First-principles data

According to r2SCAN, rhombohedral perovskite BiAlO3 has an electronic permittivity by r2SCAN of 5.48.
At the r2SCAN level, trigonal NaBiF4 (sodium bismuth tetrafluoride) (#143) shows an electronic permittivity by r2SCAN of 2.84.
According to r2SCAN, tetragonal Cu3VO4 (copper(I) orthovanadate) (#121) has an electronic permittivity by r2SCAN of 10.05.
According to r2SCAN, KCuSe (P63/mmc) has an electronic permittivity by r2SCAN of 6.56.
At the r2SCAN level, monoclinic Cu2SiS3 shows an electronic permittivity by r2SCAN of 7.90.
At the r2SCAN level, orthorhombic GaOCl (gallium oxide chloride) (#29) shows an electronic permittivity by r2SCAN of 2.85.
According to r2SCAN, cubic Cs2MgHgF6 (#225) has an electronic permittivity by r2SCAN of 2.57.
When CsBr (Pm-3m) is measured, the electronic permittivity is 2.78 (square of refractive index). According to r2SCAN, CsCl-type caesium bromide has an electronic permittivity by r2SCAN of 2.95.
According to r2SCAN, orthorhombic Sr2CaBr6 (#62) has an electronic permittivity by r2SCAN of 3.11.
At the r2SCAN level, triclinic La6NiI10 (#2) shows an electronic permittivity by r2SCAN of 11.30.
At the r2SCAN level, tetragonal AgGaSiS4 (#82) shows an electronic permittivity by r2SCAN of 5.53.
As measured, GaN (P63mc) has an electronic permittivity of 5.35. At the r2SCAN level, GaN (gallium mononitride) shows an electronic permittivity by r2SCAN of 5.39.